Calculated properties

PET-MAD-S 1.6 (machine-learned potential) gives NaCaYF6 (space group P3) a single-crystal elastic constant C44 of 53.52 GPa, a ν (Hill average) of 0.266, a polycrystalline longitudinal sound velocity of 6.150 km/s, a vt (polycrystal) of 3.475 km/s and a Debye temperature ΘD from the average sound velocity of 501.2 K.

PET-OMat-S (machine-learned potential) gives ZrNi8 (space group I4/mmm) a single-crystal elastic constant C44 of 104.7 GPa, a ν (Hill average) of 0.323, a polycrystalline longitudinal sound velocity of 5.675 km/s, a vt (polycrystal) of 2.900 km/s and a Debye temperature ΘD from the average sound velocity of 425.0 K.

SevenNet-l3i5 (machine-learned potential) gives Mn2Ni2Au (space group P4/mbm) (remark: doubtful: it relaxed to a cell whose proportions differ from the given one's by over 8%) a single-crystal elastic constant C44 of 35.13 GPa, a ν (Hill average) of 0.360, a polycrystalline longitudinal sound velocity of 3.550 km/s, a vt (polycrystal) of 1.660 km/s and a Debye temperature ΘD from the average sound velocity of 233.2 K.

PBEsol+U gives Sr3PbO4 (space group Pm-3m) a single-crystal elastic constant C44 of 47.57 GPa, a ν (Hill average) of 0.264, a polycrystalline longitudinal sound velocity of 5.073 km/s, a vt (polycrystal) of 2.875 km/s and a Debye temperature ΘD from the average sound velocity of 370.8 K.

PET-MAD-S 1.6 (machine-learned potential) predicts that Nb2MoPt (space group P4/mmm) has a single-crystal elastic constant C44 of 56.69 GPa, a ν (Hill average) of 0.352, a polycrystalline longitudinal sound velocity of 4.743 km/s, a vt (polycrystal) of 2.265 km/s and a Debye temperature ΘD from the average sound velocity of 296.7 K.

SevenNet-l3i5 (machine-learned potential) gives KSbF6 (space group R-3) a single-crystal elastic constant C44 of 5.54 GPa, a ν (Hill average) of 0.322, a polycrystalline longitudinal sound velocity of 2.460 km/s, a vt (polycrystal) of 1.260 km/s and a Debye temperature ΘD from the average sound velocity of 165.0 K.

EAM (force field) gives Ti2MoPd (space group P4/mmm) a single-crystal elastic constant C44 of 91.90 GPa, a ν (Hill average) of 0.340, a polycrystalline longitudinal sound velocity of 5.599 km/s, a vt (polycrystal) of 2.755 km/s and a Debye temperature ΘD from the average sound velocity of 360.7 K.

SevenNet-l3i5 (machine-learned potential) gives Li4RuO4 (space group I4/m) a single-crystal elastic constant C44 of 25.46 GPa, a ν (Hill average) of 0.320, a polycrystalline longitudinal sound velocity of 5.601 km/s, a vt (polycrystal) of 2.885 km/s and a Debye temperature ΘD from the average sound velocity of 435.4 K.

MACE-MPA-0 (machine-learned potential) predicts that HfNiGe (space group P4/nmm) has a single-crystal elastic constant C44 of 72.03 GPa, a ν (Hill average) of 0.299, a polycrystalline longitudinal sound velocity of 4.704 km/s, a vt (polycrystal) of 2.517 km/s and a Debye temperature ΘD from the average sound velocity of 333.6 K.

PET-OMat-S+D3(BJ) (machine-learned potential) gives K5AgAs2 (space group R-3m) (on the lattice of Rb5AgAs2) a single-crystal elastic constant C44 of 3.68 GPa, a ν (Hill average) of 0.272, a polycrystalline longitudinal sound velocity of 2.686 km/s, a vt (polycrystal) of 1.503 km/s and a Debye temperature ΘD from the average sound velocity of 151.6 K.

PET-MAD-S 1.6+D3(BJ) (machine-learned potential) gives Hg5ZnS4Te2 (space group P3m1) a single-crystal elastic constant C44 of 11.66 GPa, a ν (Hill average) of 0.379, a polycrystalline longitudinal sound velocity of 3.104 km/s, a vt (polycrystal) of 1.371 km/s and a Debye temperature ΘD from the average sound velocity of 152.9 K.

MACE-MPA-0 (machine-learned potential) predicts that AgCu3Au3 (space group I4mm) has a single-crystal elastic constant C44 of 51.03 GPa, a ν (Hill average) of 0.404, a polycrystalline longitudinal sound velocity of 3.356 km/s, a vt (polycrystal) of 1.349 km/s and a Debye temperature ΘD from the average sound velocity of 182.4 K.